Task: estimate the PBE result for InCoNb2S2 in Pm.
Answer: average nearest-neighbor distance at the 7-coordinate In site 2.761 angstrom